DFT results

Compound & Space group & Method & Remark & Result \\
\hline
Ga$_8$BiAs$_7$ & F-43m, cubic & Boltzmann equation in r2SCAN & - & lattice thermal conductivity anisotropy ratio κ$_{max}$/κ$_{min}$ at 300 K (BTE, r2SCAN) 1.00; lattice contribution to the thermal conductivity along the least conducting axis at 300 K, calculated by solving the BTE with the r²SCAN functional 18.49 W m-1 K-1; average relative linewidth ⟨Γ/ω⟩ at 300 K from the r2SCAN phonon Boltzmann equation 0.50 %; lattice thermal conductivity (κ$_{xx}$ + κ$_{yy}$ + κ$_{zz}$)/3 at 300 K in r2SCAN 18.5 W m-1 K-1 \\
NbP & I41md & Boltzmann equation in r2SCAN & without scattering by electrons; metallic, and in good metals electrons carry most of the heat; the lattice part leaves out scattering by electrons, so may be too high & lattice thermal conductivity anisotropy ratio κ$_{max}$/κ$_{min}$ at 300 K (BTE, r2SCAN) 1.49; lattice contribution to the thermal conductivity along the least conducting axis at 300 K, calculated by solving the BTE with the r²SCAN functional 38.80 W m-1 K-1; lattice thermal conductivity (κ$_{xx}$ + κ$_{yy}$ + κ$_{zz}$)/3 at 300 K in r2SCAN 51.4 W m-1 K-1 \\
TlMn$_2$S$_4$ & P2/m, monoclinic & Boltzmann equation in r2SCAN & without scattering by electrons or spins; metallic, and in good metals electrons carry most of the heat; the lattice part leaves out scattering by electrons, so may be too high & lattice thermal conductivity anisotropy ratio κ$_{max}$/κ$_{min}$ at 300 K (BTE, r2SCAN) 7.71; lattice contribution to the thermal conductivity along the least conducting axis at 300 K, calculated by solving the BTE with the r²SCAN functional 0.27 W m-1 K-1; lattice thermal conductivity (κ$_{xx}$ + κ$_{yy}$ + κ$_{zz}$)/3 at 300 K in r2SCAN 1.34 W m-1 K-1 \\
Sc$_2$PbS & R3m, rhombohedral & Boltzmann equation in r2SCAN & without scattering by electrons; metallic, and in good metals electrons carry most of the heat; the lattice part leaves out scattering by electrons, so may be too high & lattice thermal conductivity anisotropy ratio κ$_{max}$/κ$_{min}$ at 300 K (BTE, r2SCAN) 1.36; lattice contribution to the thermal conductivity along the least conducting axis at 300 K, calculated by solving the BTE with the r²SCAN functional 3.30 W m-1 K-1; orientation-averaged phonon thermal conductivity at 300 K from r²SCAN Boltzmann transport calculations 4.09 W m-1 K-1 \\
LiMn$_3$I$_8$ & R-3m, rhombohedral & Boltzmann equation in r2SCAN+rVV10 & without scattering by electrons or spins; metallic, and in good metals electrons carry most of the heat; the lattice part leaves out scattering by electrons, so may be too high & lattice thermal conductivity anisotropy ratio κ$_{max}$/κ$_{min}$ at 300 K (BTE, r2SCAN) 3.33; lattice contribution to the thermal conductivity along the least conducting axis at 300 K, calculated by solving the BTE with the r²SCAN functional 0.47 W m-1 K-1; orientation-averaged phonon thermal conductivity at 300 K from r²SCAN Boltzmann transport calculations 1.20 W m-1 K-1 \\
Ba3Ir2O9 & R-3c & Boltzmann equation in r2SCAN & without scattering by spins & lattice thermal conductivity anisotropy ratio κ$_{max}$/κ$_{min}$ at 300 K (BTE, r2SCAN) 1.05; lattice contribution to the thermal conductivity along the least conducting axis at 300 K, calculated by solving the BTE with the r²SCAN functional 1.96 W m-1 K-1; orientation-averaged phonon thermal conductivity at 300 K from r²SCAN Boltzmann transport calculations 2.02 W m-1 K-1; direction-averaged κ$_L$ (r2SCAN, 300 K, 50 nm grains) 1.5 W m-1 K-1 \\
Li$_4$V$_2$F$_9$ & P-3c1, trigonal & Boltzmann equation in r2SCAN & without scattering by spins & lattice thermal conductivity anisotropy ratio κ$_{max}$/κ$_{min}$ at 300 K (BTE, r2SCAN) 1.11; lattice contribution to the thermal conductivity along the least conducting axis at 300 K, calculated by solving the BTE with the r²SCAN functional 2.65 W m-1 K-1; lattice thermal conductivity (κ$_{xx}$ + κ$_{yy}$ + κ$_{zz}$)/3 at 300 K in r2SCAN 2.74 W m-1 K-1 \\
In$_5$SnSb$_3$Te & P1, triclinic & Boltzmann equation in r2SCAN+rVV10 & without scattering by electrons & lattice thermal conductivity anisotropy ratio κ$_{max}$/κ$_{min}$ at 300 K (BTE, r2SCAN) 1.03; lattice contribution to the thermal conductivity along the least conducting axis at 300 K, calculated by solving the BTE with the r²SCAN functional 5.59 W m-1 K-1; orientation-averaged phonon thermal conductivity at 300 K from r²SCAN Boltzmann transport calculations 5.69 W m-1 K-1 \\
Mg$_2$ZnS$_3$ & Cc, monoclinic & Boltzmann equation in r2SCAN+rVV10 & - & lattice thermal conductivity anisotropy ratio κ$_{max}$/κ$_{min}$ at 300 K (BTE, r2SCAN) 1.20; lattice thermal conductivity along the least conductive direction at 300 K (dispersion-corrected r2SCAN) 11.56 W m-1 K-1; average relative linewidth ⟨Γ/ω⟩ at 300 K from the r2SCAN phonon Boltzmann equation 0.91 %; orientation-averaged phonon thermal conductivity at 300 K from r²SCAN Boltzmann transport calculations 12.75 W m-1 K-1 \\
Ge$_4$Te$_3$Se & R3m, rhombohedral & Boltzmann equation in r2SCAN+rVV10 & - & lattice thermal conductivity anisotropy ratio κ$_{max}$/κ$_{min}$ at 300 K (BTE, r2SCAN) 1.28; lattice contribution to the thermal conductivity along the least conducting axis at 300 K, calculated by solving the BTE with the r²SCAN functional 1.97 W m-1 K-1; mode-averaged phonon linewidth normalized by frequency at 300 K in r2SCAN with van der Waals corrections 2.0 %; orientation-averaged phonon thermal conductivity at 300 K from r²SCAN Boltzmann transport calculations 2.34 W m-1 K-1 \\
MgHfN2 & I41/amd & Boltzmann equation in r2SCAN & - & lattice thermal conductivity anisotropy ratio κ$_{max}$/κ$_{min}$ at 300 K (BTE, r2SCAN) 1.15; lattice contribution to the thermal conductivity along the least conducting axis at 300 K, calculated by solving the BTE with the r²SCAN functional 13.86 W m-1 K-1; average relative linewidth ⟨Γ/ω⟩ at 300 K from the r2SCAN phonon Boltzmann equation 1.65 %; orientation-averaged phonon thermal conductivity at 300 K from r²SCAN Boltzmann transport calculations 15.27 W m-1 K-1 \\
Mg$_2$CdZnS$_4$ & I-42m, tetragonal & Boltzmann equation in r2SCAN+rVV10 & - & lattice thermal conductivity anisotropy ratio κ$_{max}$/κ$_{min}$ at 300 K (BTE, r2SCAN) 1.34; lattice contribution to the thermal conductivity along the least conducting axis at 300 K, calculated by solving the BTE with the r²SCAN functional 7.90 W m-1 K-1; mode-averaged phonon linewidth normalized by frequency at 300 K in r2SCAN with van der Waals corrections 1.2 %; orientation-averaged phonon thermal conductivity at 300 K from r²SCAN Boltzmann transport calculations 9.70 W m-1 K-1 \\